Calculated properties

rev-vdW-DF2 gives N1 Si3 in Cmmm, no. 65 (at 1.5 GPa) a volume of 26.7 Å³/atom.

Stillinger-Weber (force field) predicts that Cd5Hg2Se7 in R3m has a volume of 27.8 Å³/atom.

rVV10 predicts that C6H4ClNO in P21 (-2% biaxial strain in the (100) plane) has a volume of 11.1 Å³/atom.

PET-MAD-S 1.6 (machine-learned potential) gives Cd1 Na6 Sn2 in C2/m, no. 12 (-3% biaxial strain in the (100) plane) a volume of 27.6 Å³/atom.

MACE-MPA-0 (machine-learned potential) gives K4NiPdTe4 in C2/m a volume of 33.3 Å³/atom.

PET-OMat-S (machine-learned potential) predicts that Pd2 Ru3 Ta3 in Pmmm, no. 47 (-0.75% biaxial strain in the (100) plane) has a volume of 15.5 Å³/atom.

GFN1-xTB (tight binding) gives Al4NP2As in Pmm2 a volume of 18.9 Å³/atom.

MACE-MPA-0 (machine-learned potential) predicts that Ga1 Mn1 Ni2 in P4/mmm, no. 123 has a volume of 12.4 Å³/atom.

DFT (r2SCAN) gives Ag1 Cu4 Ni1 Sn2 in Pmm2, no. 25 a volume of 14.6 Å³/atom.

hybrid DFT (HSE06) gives Ag1 Bi2 Cu4 Ni5 in Cm, no. 8 a volume of 13.8 Å³/atom.

GFN1-xTB (tight binding) predicts that SnGe in Amm2 (-1.5% uniaxial strain along [100]) has a volume of 20.0 Å³/atom.

MEAM (force field) predicts that Cu3Au-type PtCu3 has a volume of 12.7 Å³/atom.